{"compound": "TaMnRh2", "space_group": "P4/mmm, #123", "method": "GGA-PBEsol", "bulk modulus [GPa]": 238}